{"compound": "RuRh5Al6", "space_group": "Immm", "system": "(001) facet, t_film = 12.6 Å", "method": "r2SCAN+D3(BJ)-ATM", "work function [eV]": 4.8}
{"compound": "IrNi5", "space_group": "P-62m", "system": "(10-10) facet, t_film = 3.8 Å", "method": "DFT-LDA", "work function [eV]": 4.6}
{"compound": "Hf3PtS8", "system": "neutral antisite platinum on the hafnium sublattice (site 1 of 2) in a sheet, calculated in a cell of 36 atoms", "method": "vdW-DF2", "ionization energy [eV]": 6.5}
{"compound": "Hf5CoZn4", "space_group": "P4/mmm", "system": "(110) surface, 6.8 Å film", "method": "DFT-LDA", "remark": "doubtful: it includes the strain energy of another functional's geometry", "surface energy [J/m2]": 2.3}
{"compound": "NiFe", "space_group": "I41/amd", "system": "(101) surface, 12.5 Å film", "method": "HSE", "density of states within about 0.2 eV of the Fermi level [states/eV per atom]": 0.234, "spin polarisation near the Fermi level [%]": -9.50, "largest spin moment on one atom [μB]": 3.344}
{"compound": "Ta2VC2Si", "space_group": "I4mm", "system": "neutral antisite silicon on the tantalum sublattice (5-fold site), 30-atom cell, μi = μi(pure element)", "method": "r2SCAN+SOC", "formation energy [eV]": 3.7}
{"compound": "Zr6CN5", "space_group": "C2/m", "system": "substitutional arsenic impurity at the nitrogen site (site 2 of 3), dopant: As, 20%", "method": "DFT-LDA", "density of states within about 0.4 eV of the Fermi level [states/eV per atom]": 0.301}
{"compound": "Zr3Ti3GaSb2", "space_group": "P-62m", "system": "neutral antimony self-interstitial, 27-atom cell, μi = μi(pure element)", "method": "GGA-PBEsol", "formation energy [eV]": 3.1}